DFT results

Crystal & Case & Theory & Remark & Result \\
\hline
5-layer stack of MoS2 in AbA CaC BcB CaC AbA stacking & sites lettered from the bottom, anions in capitals & r2SCAN+rVV10 & - & vertical distance between the adjacent surface atomic planes of layers 1 and 2, counted from the bottom 3.102 angstrom; vertical distance between the adjacent surface atomic planes of layers 2 and 3, counted from the bottom 3.094 angstrom; vertical distance between the adjacent surface atomic planes of layers 3 and 4, counted from the bottom 3.094 angstrom; vertical distance between the adjacent surface atomic planes of layers 4 and 5, counted from the bottom 3.102 angstrom \\
monolayer MoS$_2$ sandwiched between two WS$_2$ monolayers in AbA BcB CbC registry (lettered from the bottom) & sites lettered from the bottom, anions in capitals, strained to a common lattice & r2SCAN+rVV10 & not checked against measurements & vertical distance between the adjacent surface atomic planes of layers 1 and 2, counted from the bottom 3.112 angstrom; vertical distance between the adjacent surface atomic planes of layers 2 and 3, counted from the bottom 3.128 angstrom \\
5-layer stack of BN in Ab Bc Ca Ac Ba stacking & sites lettered from the bottom, anions in capitals & rev-vdW-DF2 & not checked against measurements & vertical distance between the adjacent surface atomic planes of layers 1 and 2, counted from the bottom 3.272 angstrom; vertical distance between the adjacent surface atomic planes of layers 2 and 3, counted from the bottom 3.262 angstrom; vertical distance between the adjacent surface atomic planes of layers 3 and 4, counted from the bottom 3.279 angstrom; vertical distance between the adjacent surface atomic planes of layers 4 and 5, counted from the bottom 3.273 angstrom \\
5 ML film of WS$_2$ with layer sequence (AbA)(BcB)(CaC)(AbA)(BcB) & sites lettered from the bottom, anions in capitals & optB86b-vdW & not checked against measurements & vertical distance between the adjacent surface atomic planes of layers 1 and 2, counted from the bottom 3.067 angstrom; vertical distance between the adjacent surface atomic planes of layers 2 and 3, counted from the bottom 3.065 angstrom; vertical distance between the adjacent surface atomic planes of layers 3 and 4, counted from the bottom 3.065 angstrom; vertical distance between the adjacent surface atomic planes of layers 4 and 5, counted from the bottom 3.067 angstrom \\